Calculated properties

When Ga diffusion by exchange with a vacancy in MoN in Pnma (on Mo's site, paired with a vacancy of Mo, axes b < c < a) is calculated with RPBE on r2SCAN geometries (remark: not checked against measurements; the perfect host can distort, which makes this less sure; a structure wasn't relaxed in its final electronic state; activation energies built on it missed their lab check), the E_m in the (100) plane is 3.07 eV, the upper bound on the migration barrier for three-dimensional diffusion is 3.39 eV and the maximum saddle-point energy of the dopant-moving jumps, with the lowest dopant–vacancy pair as zero is 0.98 eV.
When Mg diffusion by exchange with a vacancy in VN in P-6m2 (on V's site, paired with a vacancy of V) is calculated with PBEsol on r2SCAN geometries (remark: not checked against measurements; a structure wasn't relaxed in its final electronic state; activation energies built on it missed their lab check), the E_m in the (001) plane is 2.73 eV, the upper bound on the migration barrier for three-dimensional diffusion is 3.17 eV and the maximum saddle-point energy of the dopant-moving jumps, with the lowest dopant–vacancy pair as zero is 1.02 eV.
We ran RPBE on transport of a substitutional Nb atom with an accompanying vacancy on the Ni sublattice along the Σ3 (112)[1-10] symmetric tilt grain boundary of CsCl-prototype NiAl (remark: not checked against measurements; a path might leave an antisite behind; a lower path may exist) and found that its energy barrier to migration along [11-1] is 2.79 eV.
We ran optB86b-vdW on r2SCAN geometries on Fe interstitial migration in Ni2Si in Pnma (axes b < a < c) (remark: not checked against measurements) and found that its activation energy for migration in the [010] direction is 0.76 eV, its E_m in the (001) plane is 0.80 eV, its migration energy for three-dimensional diffusion is 0.84 eV, its solution energy at the highest saddle point, relative to bulk Fe is 3.96 eV, its energy of the true interstitial relative to the lowest-energy configuration, in which it occupies a host site is 0.33 eV and its migration barrier for purely interstitial diffusion, without occupying a host lattice site is 1.18 eV.
We ran HSE06 on Sc migration by the vacancy mechanism in hexagonal La2O3 in P-3m1 (path: the lowest for long-range travel within one plane, on La's site, paired with a vacancy of La, charge -3) (remark: not checked against measurements) and found that its migration barrier E_m is 1.77 eV.
We ran PBEsol on diffusion of the pair of substitutional Sn and a vacancy on Cu sites in bulk θ-CuAl2 (remark: not checked against measurements; the defect's lowest form includes an antisite, and might come apart; a path might leave an antisite behind) and found that its migration activation energy is 1.45 eV.
We ran optB86b-vdW on r2SCAN geometries on La diffusion by exchange with a vacancy in PtAl2 in Fm-3m (on Al's site, paired with a vacancy of Al) (remark: not checked against measurements; activation energies built on it missed their lab check) and found that its migration energy for three-dimensional diffusion is 1.48 eV.
When Y migration by the vacancy mechanism in Nb in Im-3m (on Nb's site, paired with a vacancy of Nb) is calculated with r2SCAN (remark: not checked against measurements), the migration energy for three-dimensional diffusion is 0.97 eV, the maximum saddle-point energy of the dopant-moving jumps, with the lowest dopant–vacancy pair as zero is 0.08 eV and the impurity–vacancy binding energy (positive if attractive) is 1.02 eV.
We ran r2SCAN on diffusion of the interstitial H in bulk fluorite CoSi2 (remark: not checked against measurements) and found that its migration activation energy is 0.20 eV.
When Ru migration by the vacancy mechanism in Mo3Al in Pm-3n (on Mo's site, paired with a vacancy of Mo) is calculated with PBEsol on r2SCAN geometries (remark: not checked against measurements; an upper bound; activation energies built on it missed their lab check), the activation energy for migration in the [001] direction is 3.38 eV, the upper bound on the migration barrier for three-dimensional diffusion is 3.48 eV and the maximum saddle-point energy of the dopant-moving jumps, with the lowest dopant–vacancy pair as zero is 3.17 eV.
We ran r2SCAN on Pt interstitial migration in MgO in Fm-3m (path: the lowest for long-range travel, charge +2) (remark: not checked against measurements) and found that its migration barrier E_m is 0.80 eV, its ΔV_m (> 0 if the migration barrier rises under compression) is -0.9 Å3, its lowest slope of migration energy vs. tensile biaxial strain in the (001) plane among hop orientations is -59 meV/%, its strain derivative of the migration barrier for biaxial strain in the (001) plane (tensile positive), maximum over orientations is 84 meV/%, its minimum strain derivative of the migration barrier over orientations, uniaxial stress along [110] (tensile strain positive) is -32 meV/% and its maximum strain derivative of the migration barrier over orientations, uniaxial stress along [110] (tensile strain positive) is 108 meV/%.
We ran PBEsol on r2SCAN geometries on Ta diffusion by exchange with a vacancy in RuSi in Pm-3m (on Si's site, paired with a vacancy of Si) (remark: not checked against measurements; activation energies built on it missed their lab check) and found that its migration energy for three-dimensional diffusion is 4.47 eV and its maximum saddle-point energy of the dopant-moving jumps, with the lowest dopant–vacancy pair as zero is 4.47 eV.
When vacancy-mediated Ca diffusion on the Be sublattice in wurtzite BeO in P63mc (path: the lowest for long-range travel within one plane, charge -2) is calculated with r2SCAN (remark: not checked against measurements), the migration barrier E_m is 2.20 eV.
When Pd diffusion by exchange with a vacancy in TaB2 in P6/mmm (on Ta's site, paired with a vacancy of Ta) is calculated with optB86b-vdW on r2SCAN geometries (remark: not checked against measurements; activation energies built on it missed their lab check), the E_m in the (001) plane is 4.95 eV, the upper bound on the migration barrier for three-dimensional diffusion is 7.64 eV and the maximum saddle-point energy of the dopant-moving jumps, with the lowest dopant–vacancy pair as zero is 0.52 eV.
We ran PBEsol on vanadium interstitial migration in bixbyite Y2O3 (path: the lowest for long-range travel, charge +2) (remark: not checked against measurements) and found that its migration barrier E_m is 2.33 eV and its ΔV_m (> 0 if the migration barrier rises under compression) is 4.0 Å3.
We ran r2SCAN on He interstitial migration in θ-Al2O3 (path: the lowest for long-range travel along one line, charge 0) (remark: not checked against measurements) and found that its migration barrier E_m is 0.85 eV, its ΔV_m (> 0 if the migration barrier rises under compression) is 2.4 Å3, its strain derivative of the migration barrier for biaxial strain in the (001) plane (tensile positive) is -67 meV/% and its strain sensitivity of the diffusion (migration) barrier, ∂E_m/∂ε, uniaxial stress along [100], tension positive is -22 meV/%.
When In diffusion by exchange with a vacancy in NbN in P-6m2 (on N's site, paired with a vacancy of N) is calculated with PBEsol on r2SCAN geometries (remark: not checked against measurements; activation energies built on it missed their lab check), the E_m in the (001) plane is 3.09 eV, the upper bound on the migration barrier for three-dimensional diffusion is 4.47 eV and the maximum saddle-point energy of the dopant-moving jumps, with the lowest dopant–vacancy pair as zero is 2.04 eV.
We ran optB86b-vdW on r2SCAN geometries on Al diffusion by exchange with a vacancy in TaN in P-62m (on Ta's site, paired with a vacancy of Ta) (remark: not checked against measurements; activation energies built on it missed their lab check) and found that its E_m in the (001) plane is 3.65 eV, its upper bound on the migration barrier for three-dimensional diffusion is 4.64 eV and its maximum saddle-point energy of the dopant-moving jumps, with the lowest dopant–vacancy pair as zero is 0.50 eV.
We ran RPBE on diffusion of the interstitial H along the coincidence interface of NiAl(110) with N-terminated wurtzite AlN(000-1) (matched at 8:11 surface cells, rotated by 12.4°, AlN strained by 3.7% and -2.7%) (remark: the same calculation in r2SCAN missed its lab check; an idealized interface) and found that its energy barrier to migration along [001] is 0.85 eV, its energy barrier to migration along [1-10] is 0.55 eV, its lowest-direction migration energy relative to bulk is 0.05 eV and its migration barrier in the easiest direction minus the bulk's, plus the segregation energy is -0.72 eV.
We ran RPBE on r2SCAN geometries on Rh diffusion by exchange with a vacancy in IrAl in Pm-3m (on Al's site, paired with a vacancy of Al) (remark: not checked against measurements; an upper bound; activation energies built on it missed their lab check) and found that its migration energy for three-dimensional diffusion is 2.01 eV and its maximum saddle-point energy of the dopant-moving jumps, with the lowest dopant–vacancy pair as zero is 1.47 eV.
We ran PBEsol on r2SCAN geometries on Bi diffusion by exchange with a vacancy in HfN in Fm-3m (on N's site, paired with a vacancy of N) (remark: not checked against measurements; activation energies built on it missed their lab check) and found that its migration energy for three-dimensional diffusion is 3.22 eV and its maximum saddle-point energy of the dopant-moving jumps, with the lowest dopant–vacancy pair as zero is 2.98 eV.
We ran optB86b-vdW on r2SCAN geometries on Nb migration by the interstitial mechanism in TiSi in Pnma (axes b < c < a) (remark: not checked against measurements; a lower path may be missing) and found that its E_m in the (100) plane is 1.47 eV, its migration energy for three-dimensional diffusion is 1.50 eV, its solution energy at the highest saddle point, relative to bulk Nb is 6.56 eV and its migration barrier for purely interstitial diffusion, without occupying a host lattice site is 0.80 eV.
We ran optB86b-vdW on r2SCAN geometries on Pd interstitial migration in ZrN in Fm-3m (remark: not checked against measurements) and found that its migration energy for three-dimensional diffusion is 0.73 eV, its solution energy at the highest saddle point, relative to bulk Pd is 8.95 eV, its energy of the true interstitial relative to the lowest-energy configuration, in which it occupies a host site is 0.64 eV and its migration barrier for purely interstitial diffusion, without occupying a host lattice site is 0.11 eV.
When Ni diffusion by exchange with a vacancy in HfB2 in P6/mmm (on Hf's site, paired with a vacancy of Hf) is calculated with PBEsol on r2SCAN geometries (remark: not checked against measurements; a lower path may be missing; activation energies built on it missed their lab check), the E_m in the (001) plane is 4.44 eV and the maximum saddle-point energy of the dopant-moving jumps, with the lowest dopant–vacancy pair as zero is 4.44 eV.